DFT results

According to PBEsol, ruthenium substituting for cobalt at the coincidence interface between Si-terminated CoSi2(111) and Ta-terminated WC-type TaN(0001) (1 solute per 0.86 nm², 7:12 surface unit cell match, twist angle 10.9°, TaN strain -2.2% and -2.2%) (remark: not checked against measurements; an idealized interface, with no sites tried inside the TaN) has a segregation energy at the most stable site, relative to a substitutional site in bulk CoSi2 (negative = favorable segregation) of -1.02 eV. At the r²SCAN+rVV10 level, Al substituting for Si at the coincidence interface of Si-terminated CoSi2(111) with two sheets of graphene (solute substituted into the most highly compressed Si site, one per 1.10 nm², 3:7 surface cells matched, rotation angle 10.9°, graphene strains 0.1% and 0.1%) (remark: not checked against measurements; an idealized interface, with no sites tried inside the graphene) shows a segregation energy from substitutional solution in the CoSi2 bulk (negative when the solute is bound) of 0.04 eV. According to r²SCAN, Cl substitution for Co at the Σ11 (113)[1-10] symmetric tilt GB in fluorite CoSi2 (solute on the Co site 3.6 Å away from the interface plane, boundary area of 0.94 nm² per solute atom) (remark: not checked against measurements) has a segregation energy from substitutional solution in the CoSi2 bulk (negative when the solute is bound) of 0.63 eV.